BiNa2Cs [P-3m1], neutral Bi vacancy, 32-site supercell, all Δμ = 0 relative to the elemental phases / r²SCAN / formation enthalpy 3.04 eV